Calculated properties

## Ca4Se3S (space group P2/c)
r2SCAN+rVV10 results
electron effective mass m*: 0.41 m₀

## K3SeF7 (space group P4/mbm, no. 127)
r2SCAN results
electron effective mass m*: 3.20 m₀